Formula & System & Method & Remark & E$_{t}$ − E$_{v}$ (+1/0), GaN [eV] \\
\hline
near-interface H interstitial at SiO$_{2}$ on GaN(1$\bar{1}$00) & 3.3 Å into the amorphous SiO2 from interface 1, bonded to 1 O at charge +1, bonded to 1 Si at charge -1 & TASK & one site in one model; one charge is only metastable; its depth differs with its charge; the same calculation in HSE06 missed its lab check & 4.51 \\